Computed values

## Cu2MgSiSe2S2 (C2)
strained cells' levels (r2SCAN, without spin-orbit coupling) results
DP constant for holes: 0.6 eV

## Th2Se5 (Pbcn)
strained cells' levels (r2SCAN, without spin-orbit coupling) results
DP constant for holes: 5.5 eV

## AgZnGaSe3 (Cm)
strained cells' levels (r2SCAN, without spin-orbit coupling) results
DP constant for holes: 2.4 eV

## ordered CuGaTe0.5Se1.5 (C2)
strained cells' levels (r2SCAN, without spin-orbit coupling) results
DP constant for holes: 2.1 eV

## ordered CdSnSb0.5P1.5 (C2)
strained cells' levels (r2SCAN, without spin-orbit coupling) results
DP constant for holes: 1.3 eV

## BeGeAs2 (I-42d)
strained cells' levels (r2SCAN, without spin-orbit coupling) results
DP constant for holes: 2.2 eV

## Cu3TaTe2Se2 (Cmm2)
strained cells' levels (r2SCAN, without spin-orbit coupling) results
DP constant for holes: 1.1 eV

## BeGeN2 (Pna21)
strained cells' levels (r2SCAN, without spin-orbit coupling) results
DP constant for holes: 2.6 eV

## chalcopyrite-type ZnSiP2
strained cells' levels (r2SCAN, without spin-orbit coupling) results
DP constant for holes: 1.6 eV

## CsGaS2-mC16 (C2/c)
strained cells' levels (r2SCAN, without spin-orbit coupling) results
DP constant for holes: 0.8 eV

## MgCdTeSe (R3m)
strained cells' levels (r2SCAN, without spin-orbit coupling) results
DP constant for holes: 2.6 eV

## Cd2SiS4 (I-42m)
strained cells' levels (r2SCAN, without spin-orbit coupling) results
DP constant for holes: 0.3 eV

## rhombohedral Bi2Te3 (R-3m), temperature: 300, bands: hse06, carriers: holes, doping: 19
strained cells' levels (r2SCAN, without spin-orbit coupling) results
DP constant for holes: 4.0 eV

## Li2PtO2 (Immm)
strained cells' levels (r2SCAN, without spin-orbit coupling) results
DP constant for holes: 2.1 eV

## wolframite-type ScTaO4 (P2/c)
strained cells' levels (r2SCAN, without spin-orbit coupling) results
DP constant for holes: 2.6 eV

## AgInTe2 (I-42d)
strained cells' levels (r2SCAN, without spin-orbit coupling) results
DP constant for holes: 2.8 eV

## ZrSnO3 (R3m), temperature: 900, bands: hse06, carriers: holes, doping: 19
strained cells' levels (r2SCAN, without spin-orbit coupling) results
DP constant for holes: 0.8 eV

## perovskite SrBiO3
strained cells' levels (r2SCAN, without spin-orbit coupling) results
DP constant for holes: 2.9 eV

## rock-salt CaPo, temperature: 300, bands: hse06, carriers: holes, doping: 19
strained cells' levels (r2SCAN, without spin-orbit coupling) results
DP constant for holes: 0.6 eV

## Sc2GeTe4 (C2/m)
strained cells' levels (r2SCAN, without spin-orbit coupling) results
DP constant for holes: 1.4 eV

## Ga4GeSb2Te (I-42m), temperature: 600, bands: hse06, carriers: holes, doping: 19
strained cells' levels (r2SCAN, without spin-orbit coupling) results
DP constant for holes: 2.0 eV

## Cu2BeSnTe4 (I-4)
strained cells' levels (r2SCAN, without spin-orbit coupling) results
DP constant for holes: 2.2 eV

## SrCaSi (Pnma)
strained cells' levels (r2SCAN, without spin-orbit coupling) results
DP constant for holes: 3.0 eV

## ordered Mg0.75Zn0.25Te (I-42m), temperature: 900, bands: hse06, carriers: holes, doping: 19
strained cells' levels (r2SCAN, without spin-orbit coupling) results
DP constant for holes: 1.3 eV